Relaxed structures from a DFT study of Se on Sb's site in Al8SbAs7 (F-43m)

They can include metastable forms and reference structures, such as a clean host or a free molecule. Learned potentials proposed many of the starting structures, and made any amorphous part.

A periodic cell (Al32As28Sb3Se, charge +1), relaxed in r2SCAN:
64
Lattice="0 11.485 0 -11.485 0 0 0 0 11.485" pbc="T T T"
As -2.845 2.841 0.016
As -8.648 8.643 0.015
Se -0.01 11.479 0.006
Al -4.324 1.43 1.431
Al -1.435 4.317 1.43
Al -10.06 7.165 1.43
Al -7.172 10.053 1.43
Al -10.023 1.467 1.458
Al -7.255 4.235 1.497
Al -4.243 7.247 1.497
Al -1.473 10.016 1.468
As -2.851 0.015 2.846
As -0.021 2.842 2.841
As -11.473 8.637 2.846
As -8.647 11.469 2.841
As -5.741 2.87 2.868
As -8.621 5.748 2.868
As -2.874 5.737 2.868
As -5.754 8.614 2.869
Al -7.256 1.496 4.23
Al -9.995 4.235 4.232
Al -1.503 7.246 4.238
Al -4.244 9.986 4.238
Al -1.436 1.429 4.318
Al -4.316 4.31 4.311
Al -7.18 7.171 4.312
Al -10.06 10.053 4.318
Sb -5.751 0.003 5.742
As -0.003 0.001 5.742
As -8.615 2.874 5.742
As -2.873 2.869 5.736
As -5.744 5.744 5.739
Sb -0.004 5.741 5.744
As -8.621 8.616 5.735
As -2.875 8.615 5.747
Al -10.054 1.435 7.161
Al -4.236 1.493 7.249
Al -7.174 4.314 7.17
Al -4.317 7.172 7.173
Al -9.995 7.253 7.25
Al -7.256 9.986 7.25
Al -1.436 10.053 7.166
Al -1.503 4.233 7.251
As -8.642 0.021 8.636
As -11.468 2.847 8.636
As -5.745 2.874 8.61
As -8.615 5.743 8.61
As -2.873 5.747 8.615
As -5.741 8.616 8.614
As -0.021 8.643 8.642
As -2.846 11.468 8.642
Al -7.166 1.435 10.049
Al -1.461 1.464 10.019
Al -4.236 4.234 9.991
Al -10.054 4.323 10.049
Al -7.255 7.254 9.988
Al -10.025 10.027 10.019
Al -1.436 7.165 10.054
Al -4.324 10.053 10.054
As -5.747 0.001 11.483
As -8.641 2.848 11.463
Sb -5.749 5.742 11.481
As -0.003 5.742 11.482
As -2.851 8.639 11.467

A periodic cell (Al32As28Sb3Se, charge -1), relaxed in r2SCAN:
64
Lattice="0 11.485 0 -11.485 0 0 0 0 11.485" pbc="T T T"
Sb -5.828 5.661 0.094
Al -4.287 1.43 1.432
Al -1.463 4.316 1.42
Al -10.06 7.201 1.432
Al -7.174 10.027 1.42
Al -1.444 10.044 1.396
Al -4.268 7.221 1.482
Al -7.401 4.087 1.632
Al -9.41 2.08 2.069
As -0.012 8.655 2.831
As -2.835 11.477 2.831
As -5.662 2.857 2.88
As -0.097 2.884 2.854
As -8.632 5.826 2.879
As -2.871 5.755 2.863
As -5.735 8.618 2.862
As -8.607 11.393 2.854
Al -7.324 1.576 4.154
Al -9.914 4.166 4.154
Al -1.483 7.239 4.243
Al -4.251 10.006 4.242
Al -1.447 1.436 4.304
Al -4.286 4.308 4.312
Al -7.182 7.204 4.311
Al -10.053 10.042 4.305
As -11.481 0.008 5.734
Sb -5.774 0.051 5.709
As -2.866 2.869 5.749
Sb -11.439 5.715 5.71
As -5.749 5.741 5.734
As -8.62 8.622 5.749
As -2.876 8.614 5.739
As -8.604 2.885 5.794
Al -10.046 1.444 7.183
Al -4.242 1.488 7.241
Al -7.175 4.314 7.201
Al -1.492 4.252 7.236
Al -10.002 7.247 7.241
Al -4.32 7.17 7.173
Al -7.237 9.998 7.235
Al -1.438 10.051 7.161
As -0.013 2.844 8.631
As -5.734 2.869 8.616
As -2.887 5.74 8.62
As -8.62 5.755 8.615
As -5.749 8.602 8.62
As -0.022 8.639 8.632
As -8.645 11.476 8.631
As -2.85 11.467 8.631
Al -7.177 1.421 10.025
Al -1.433 1.407 10.041
Al -4.272 4.249 10.021
Al -10.067 4.312 10.025
Al -7.24 7.217 10.021
Al -1.446 7.168 10.045
Al -4.321 10.043 10.045
Al -10.082 10.056 10.041
As -8.654 2.835 11.356
As -5.742 0 11.48
As -2.842 2.837 11.467
As -0.004 5.747 11.48
As -8.652 8.647 11.467
As -2.867 8.622 11.466
Se -0.009 11.48 11.475

A periodic cell (Al64As56Sb7Se, charge +1), relaxed in r2SCAN:
128
Lattice="-11.485 0 11.485 0 11.485 11.485 -11.485 11.485 0" pbc="T T T"
As -2.846 2.847 0.015
As -8.637 8.638 0.015
As -2.846 0.012 2.847
As -0.014 2.847 2.847
As -11.472 8.64 2.846
As -8.638 11.471 2.846
As -5.736 2.871 2.871
As -8.613 5.748 2.871
As -2.873 5.738 2.873
As -5.747 8.611 2.873
Al -4.311 4.31 4.312
Al -7.174 7.173 4.312
Al -10.053 10.053 4.321
Al -12.915 12.915 4.321
As -8.612 2.872 5.747
As -2.87 2.871 5.737
As -5.742 5.741 5.743
As -8.613 8.613 5.737
As -2.873 8.612 5.747
As -11.485 11.484 5.744
As -14.352 8.618 5.75
As -8.617 14.352 5.75
Al -7.174 4.31 7.174
Al -9.994 7.238 7.238
Al -4.311 7.173 7.174
Al -7.238 9.994 7.238
Al -12.914 10.055 7.181
Al -10.055 12.914 7.18
Al -15.731 12.976 7.238
Al -12.976 15.731 7.238
As -8.64 0.014 8.641
As -11.471 2.843 8.641
As -5.746 2.872 8.613
As -14.351 5.75 8.618
As -8.612 5.738 8.613
As -2.871 5.748 8.613
As -17.221 8.618 8.618
As -11.488 8.614 8.615
As -5.736 8.614 8.613
As -0.014 8.638 8.638
As -14.355 11.481 8.615
As -8.614 11.488 8.615
As -2.845 11.471 8.638
As -11.481 14.355 8.615
As -5.75 14.352 8.618
As -8.618 17.221 8.618
Al -7.237 7.238 9.994
Al -9.993 9.993 9.993
Al -12.977 12.977 9.993
Al -15.731 15.732 9.994
Al -10.052 4.32 10.052
Al -12.914 7.18 10.056
Al -15.79 10.055 10.056
Al -4.32 10.054 10.054
Al -18.648 12.917 10.053
Al -7.18 12.914 10.056
Al -10.055 15.79 10.056
Al -12.916 18.649 10.054
Se -11.482 0 11.483
As -8.64 2.844 11.472
As -11.484 5.742 11.484
As -14.355 8.615 11.481
As -8.615 8.614 11.489
As -2.845 8.639 11.473
As -17.227 11.485 11.485
Sb -11.485 11.485 11.485
As -5.744 11.484 11.485
As -14.355 14.355 11.489
As -8.614 14.355 11.482
Sb -17.227 17.227 11.49
As -11.485 17.226 11.486
Al -12.917 4.322 12.917
Al -10.055 7.18 12.914
Al -18.647 10.053 12.918
Al -7.18 10.055 12.915
Al -15.79 12.914 12.915
Al -4.32 12.915 12.916
Al -12.914 15.789 12.915
Al -10.054 18.649 12.917
Al -15.731 7.238 12.976
Al -12.977 9.993 12.977
Al -21.505 12.951 12.953
Al -9.993 12.977 12.977
Al -18.732 15.723 12.986
Al -7.238 15.731 12.977
Al -15.724 18.731 12.987
Al -12.95 21.506 12.95
As -8.617 5.75 14.352
As -11.481 8.615 14.355
As -5.75 8.618 14.352
As -14.355 11.489 14.355
As -8.615 11.481 14.356
As -17.221 14.352 14.352
As -11.488 14.355 14.356
As -14.352 17.221 14.353
Al -12.975 7.237 15.732
Al -15.732 9.994 15.732
Al -18.73 12.987 15.725
Al -7.237 12.975 15.732
Al -21.467 15.724 15.724
Al -9.993 15.732 15.732
Al -12.986 18.73 15.725
Al -15.724 21.468 15.725
Al -10.056 10.056 15.79
Al -12.914 12.914 15.79
Al -15.797 15.797 15.797
Al -18.658 18.658 15.797
As -8.618 8.619 17.221
Sb -17.227 11.489 17.228
As -11.484 11.485 17.228
As -14.351 14.352 17.221
Sb -22.966 17.227 17.228
As -17.227 17.228 17.227
Sb -11.489 17.227 17.228
Sb -17.227 22.965 17.228
Al -12.917 10.053 18.647
Al -10.052 12.917 18.649
Al -15.724 12.987 18.731
Al -12.986 15.723 18.733
Al -18.657 15.798 18.658
Al -21.468 18.731 18.73
Al -15.797 18.658 18.659
Al -18.732 21.469 18.732
Al -12.953 12.951 21.505
Al -15.723 15.724 21.467
Al -18.729 18.73 21.469
Al -21.503 21.501 21.504
Sb -17.227 17.226 22.967

A periodic cell (Al32As28Sb3Se, charge +1), relaxed in HSE06:
64
Lattice="0 11.485 0 -11.485 0 0 0 0 11.485" pbc="T T T"
As -2.848 2.844 0.016
As -8.645 8.641 0.015
Se -0.008 11.482 0.001
Al -4.323 1.429 1.431
Al -1.435 4.317 1.43
Al -10.06 7.166 1.431
Al -7.172 10.054 1.43
Al -10.022 1.467 1.463
Al -7.254 4.236 1.496
Al -4.243 7.246 1.499
Al -1.473 10.017 1.468
As -2.851 0.016 2.846
As -0.02 2.844 2.843
As -11.474 8.639 2.845
As -8.645 11.469 2.843
As -5.74 2.869 2.866
As -8.62 5.749 2.867
As -2.874 5.735 2.869
As -5.754 8.615 2.868
Al -7.252 1.496 4.234
Al -9.993 4.237 4.234
Al -1.505 7.246 4.238
Al -4.244 9.985 4.238
Al -1.436 1.429 4.317
Al -4.318 4.31 4.312
Al -7.179 7.172 4.312
Al -10.06 10.053 4.317
Sb -5.746 0.001 5.742
As -0.003 0.001 5.741
As -8.617 2.873 5.744
As -2.872 2.869 5.734
As -5.745 5.745 5.739
Sb -0.005 5.742 5.742
As -8.62 8.617 5.734
As -2.874 8.615 5.749
Al -10.056 1.433 7.163
Al -4.239 1.497 7.247
Al -1.502 4.235 7.249
Al -7.175 4.314 7.169
Al -9.993 7.25 7.247
Al -4.318 7.172 7.174
Al -7.254 9.987 7.248
Al -1.436 10.053 7.166
As -8.643 0.02 8.637
As -11.469 2.846 8.638
As -5.75 2.872 8.612
As -8.617 5.74 8.611
As -2.872 5.749 8.614
As -5.74 8.617 8.614
As -0.021 8.641 8.64
As -2.848 11.468 8.639
Al -1.469 1.467 10.017
Al -4.239 4.236 9.988
Al -7.252 7.25 9.988
Al -10.022 10.02 10.017
Al -7.168 1.433 10.051
Al -10.056 4.321 10.05
Al -1.436 7.166 10.054
Al -4.323 10.053 10.054
As -5.746 0 11.483
As -8.643 2.846 11.464
Sb -5.746 5.742 11.484
As -0.003 5.743 11.483
As -2.85 8.639 11.468

A periodic cell (Al32As28Sb3Se, net moment 1 μB), relaxed in HSE06:
64
Lattice="0 11.485 0 -11.485 0 0 0 0 11.485" pbc="T T T"
As -5.747 0.004 -0.001
Se -0.008 0.001 0.002
As -2.851 2.85 0.017
Sb -5.748 5.744 0.001
As -0.005 5.746 -0.001
As -8.643 8.643 0.017
Al -4.319 1.438 1.44
Al -1.444 4.311 1.44
Al -10.055 7.175 1.439
Al -7.182 10.05 1.44
Al -10.013 1.48 1.477
Al -7.266 4.228 1.507
Al -4.238 7.256 1.507
Al -1.483 10.011 1.479
As -2.852 0.022 2.847
As -0.021 2.849 2.845
As -11.472 8.641 2.848
As -8.644 11.473 2.846
As -5.738 2.873 2.869
As -2.874 5.738 2.869
As -8.621 5.756 2.869
As -5.755 8.62 2.869
Al -7.262 1.505 4.228
Al -9.989 4.231 4.228
Al -1.511 7.254 4.234
Al -4.239 9.982 4.234
Al -1.445 1.439 4.313
Al -4.313 4.307 4.308
Al -7.187 7.181 4.308
Al -10.055 10.049 4.313
Sb -5.749 0.004 5.745
As -0.005 0.004 5.742
As -8.616 2.877 5.745
As -2.874 2.872 5.733
As -5.746 5.748 5.74
Sb -0.004 5.744 5.745
As -8.621 8.62 5.732
As -2.874 8.62 5.75
Al -10.051 1.442 7.171
Al -7.183 4.311 7.178
Al -4.313 7.18 7.182
Al -1.445 10.049 7.177
Al -4.232 1.505 7.258
Al -1.513 4.228 7.261
Al -9.988 7.261 7.258
Al -7.265 9.981 7.26
As -8.642 0.027 8.637
As -11.466 2.851 8.638
As -5.75 2.877 8.612
As -8.617 5.744 8.612
As -2.874 5.756 8.617
As -5.738 8.62 8.617
As -0.021 8.644 8.64
As -2.849 11.472 8.64
Al -7.177 1.443 10.047
Al -1.483 1.483 10.008
Al -4.233 4.232 9.984
Al -10.051 4.317 10.046
Al -7.262 7.26 9.984
Al -10.01 10.011 10.007
Al -1.445 7.176 10.05
Al -4.317 10.049 10.05
As -8.643 2.851 11.462
As -2.851 8.642 11.467

A periodic cell (Al32As28Sb3Se, charge -1), relaxed in HSE06:
64
Lattice="0 11.485 0 -11.485 0 0 0 0 11.485" pbc="T T T"
Se -11.473 0.016 0.01
Sb -5.829 5.659 0.093
Al -4.285 1.43 1.433
Al -1.468 4.322 1.419
Al -10.059 7.204 1.433
Al -7.167 10.021 1.419
Al -1.442 10.047 1.377
Al -4.269 7.221 1.479
Al -7.405 4.084 1.625
Al -9.407 2.082 2.072
As -0.103 2.882 2.847
As -0.011 8.665 2.821
As -8.607 11.386 2.847
As -2.824 11.479 2.821
As -5.668 2.857 2.878
As -8.632 5.822 2.879
As -2.873 5.76 2.866
As -5.73 8.617 2.867
Al -7.324 1.567 4.151
Al -9.923 4.165 4.151
Al -1.482 7.25 4.236
Al -4.239 10.008 4.237
Al -1.448 1.436 4.306
Al -4.284 4.306 4.31
Al -7.183 7.205 4.31
Al -10.054 10.042 4.306
As -11.478 0.011 5.736
Sb -5.772 0.046 5.709
Sb -11.443 5.718 5.71
As -5.749 5.74 5.733
As -8.618 8.624 5.75
As -2.875 8.614 5.741
As -8.604 2.885 5.786
As -2.866 2.872 5.751
Al -10.044 1.445 7.186
Al -4.242 1.489 7.243
Al -1.489 4.244 7.246
Al -7.177 4.312 7.202
Al -9.999 7.248 7.244
Al -4.319 7.17 7.174
Al -7.245 10 7.246
Al -1.438 10.052 7.16
As -0.011 2.832 8.644
As -5.73 2.876 8.617
As -2.886 5.74 8.619
As -8.613 5.759 8.618
As -5.749 8.603 8.62
As -0.029 8.63 8.625
As -8.657 11.478 8.644
As -2.859 11.46 8.626
Al -7.174 1.423 10.021
Al -1.434 1.385 10.043
Al -4.261 4.246 10.026
Al -10.067 4.315 10.021
Al -7.243 7.228 10.027
Al -1.447 7.165 10.047
Al -4.323 10.042 10.048
Al -10.105 10.055 10.042
As -8.659 2.83 11.349
As -5.743 0.004 11.482
As -2.831 2.827 11.47
As -0.001 5.747 11.482
As -2.871 8.617 11.464
As -8.663 8.659 11.469

A periodic cell (Al32As28Sb3Se, charge +1), relaxed in DD-RSH-CAM:
64
Lattice="0 11.485 0 -11.485 0 0 0 0 11.485" pbc="T T T"
As -2.847 2.843 0.015
As -8.646 8.642 0.015
Se -0.008 11.482 0.001
Al -4.323 1.429 1.431
Al -1.435 4.317 1.431
Al -10.06 7.166 1.431
Al -7.173 10.054 1.43
Al -10.026 1.463 1.459
Al -7.255 4.235 1.496
Al -4.242 7.247 1.498
Al -1.47 10.02 1.464
As -2.85 0.016 2.844
As -0.02 2.843 2.842
As -11.474 8.64 2.844
As -8.647 11.469 2.842
As -5.74 2.869 2.866
As -8.62 5.749 2.867
As -2.874 5.735 2.868
As -5.754 8.615 2.868
Al -7.253 1.495 4.233
Al -9.994 4.236 4.233
Al -1.504 7.247 4.237
Al -4.243 9.985 4.237
Al -1.436 1.429 4.317
Al -4.318 4.31 4.312
Al -7.179 7.172 4.312
Al -10.06 10.053 4.317
Sb -5.746 0.001 5.742
As -0.003 0.001 5.741
As -8.617 2.873 5.743
As -2.872 2.869 5.734
As -5.745 5.745 5.739
Sb -0.004 5.742 5.742
As -8.62 8.617 5.734
As -2.874 8.615 5.749
Al -10.056 1.433 7.163
Al -4.238 1.496 7.248
Al -1.502 4.234 7.25
Al -7.175 4.314 7.169
Al -4.318 7.172 7.174
Al -9.994 7.251 7.248
Al -7.255 9.988 7.249
Al -1.436 10.053 7.167
As -8.644 0.02 8.638
As -11.469 2.845 8.639
As -5.749 2.872 8.612
As -8.617 5.741 8.611
As -2.872 5.749 8.614
As -5.74 8.618 8.614
As -0.021 8.642 8.641
As -2.847 11.469 8.64
Al -1.465 1.463 10.021
Al -4.238 4.235 9.988
Al -7.253 7.251 9.988
Al -10.026 10.025 10.021
Al -7.169 1.433 10.051
Al -10.056 4.321 10.05
Al -1.436 7.166 10.055
Al -4.323 10.053 10.054
As -5.746 0 11.483
As -8.644 2.845 11.464
Sb -5.746 5.742 11.483
As -0.003 5.742 11.483
As -2.849 8.64 11.468

A periodic cell (Al32As28Sb3Se, net moment 1 μB), relaxed in DD-RSH-CAM:
64
Lattice="0 11.485 0 -11.485 0 0 0 0 11.485" pbc="T T T"
As -5.75 0.003 -0.001
Se -0.006 0.001 0.007
As -2.848 2.847 0.014
Sb -5.751 5.744 0.002
As -0.007 5.744 -0.001
As -8.646 8.644 0.015
Al -4.319 1.437 1.438
Al -1.446 4.311 1.441
Al -10.057 7.174 1.438
Al -7.183 10.047 1.44
Al -10.02 1.472 1.466
Al -7.263 4.231 1.502
Al -4.242 7.252 1.502
Al -1.475 10.017 1.472
As -2.852 0.02 2.847
As -0.019 2.847 2.842
As -11.473 8.641 2.847
As -8.645 11.475 2.843
As -5.74 2.871 2.869
As -2.873 5.742 2.87
As -8.623 5.754 2.869
As -5.752 8.621 2.87
Al -7.258 1.498 4.231
Al -9.997 4.234 4.231
Al -1.504 7.25 4.241
Al -4.243 9.99 4.24
Al -1.445 1.438 4.314
Al -4.314 4.307 4.307
Al -7.188 7.181 4.306
Al -10.055 10.049 4.313
Sb -5.75 0.006 5.747
As -0.006 0.003 5.743
As -8.616 2.878 5.741
As -2.874 2.873 5.735
As -5.747 5.749 5.739
Sb -0.004 5.742 5.748
As -8.621 8.619 5.735
As -2.874 8.62 5.748
Al -10.052 1.442 7.168
Al -7.183 4.311 7.177
Al -4.314 7.181 7.181
Al -1.445 10.047 7.178
Al -4.234 1.499 7.255
Al -1.508 4.231 7.259
Al -9.994 7.258 7.254
Al -7.262 9.986 7.257
As -8.642 0.028 8.637
As -11.466 2.85 8.638
As -5.744 2.881 8.61
As -8.613 5.747 8.611
As -2.875 5.755 8.617
As -5.74 8.619 8.616
As -0.018 8.645 8.642
As -2.847 11.474 8.642
Al -7.172 1.444 10.044
Al -1.471 1.473 10.016
Al -4.235 4.236 9.993
Al -10.051 4.32 10.045
Al -7.258 7.258 9.992
Al -10.018 10.021 10.015
Al -1.444 7.175 10.05
Al -4.319 10.049 10.05
As -8.642 2.851 11.46
As -2.851 8.642 11.469

A periodic cell (Al32As28Sb3Se, charge -1), relaxed in DD-RSH-CAM:
64
Lattice="0 11.485 0 -11.485 0 0 0 0 11.485" pbc="T T T"
Se -11.468 0.021 0.016
Sb -5.829 5.659 0.093
Al -4.285 1.43 1.433
Al -1.469 4.322 1.418
Al -10.059 7.204 1.432
Al -7.167 10.02 1.417
Al -1.437 10.052 1.373
Al -4.268 7.223 1.479
Al -7.405 4.085 1.621
Al -9.412 2.077 2.068
As -0.104 2.881 2.845
As -0.011 8.667 2.819
As -8.608 11.385 2.845
As -2.822 11.479 2.819
As -5.67 2.857 2.878
As -8.632 5.819 2.878
As -2.873 5.76 2.865
As -5.73 8.617 2.867
Al -7.324 1.563 4.151
Al -9.927 4.166 4.152
Al -1.482 7.251 4.235
Al -4.238 10.008 4.236
Al -1.448 1.434 4.307
Al -4.285 4.306 4.309
Al -7.183 7.204 4.31
Al -10.055 10.041 4.306
As -11.478 0.011 5.737
Sb -5.771 0.046 5.71
As -2.866 2.872 5.75
Sb -11.443 5.719 5.711
As -5.749 5.74 5.733
As -8.618 8.624 5.749
As -2.875 8.614 5.741
As -8.604 2.885 5.782
Al -10.043 1.445 7.186
Al -4.24 1.489 7.245
Al -1.489 4.243 7.247
Al -7.177 4.312 7.201
Al -9.999 7.249 7.245
Al -4.319 7.171 7.175
Al -7.247 10 7.247
Al -1.438 10.052 7.161
As -0.011 2.83 8.645
As -5.73 2.876 8.617
As -2.886 5.739 8.619
As -8.613 5.759 8.618
As -5.75 8.604 8.62
As -0.028 8.632 8.627
As -8.658 11.478 8.645
As -2.857 11.461 8.628
Al -7.173 1.421 10.021
Al -1.429 1.381 10.047
Al -4.26 4.245 10.027
Al -10.068 4.316 10.021
Al -7.244 7.229 10.027
Al -1.448 7.166 10.047
Al -4.323 10.041 10.048
Al -10.109 10.06 10.047
As -8.661 2.828 11.349
As -5.742 0.004 11.482
As -2.829 2.825 11.469
As -0.001 5.748 11.482
As -2.869 8.619 11.465
As -8.665 8.66 11.468
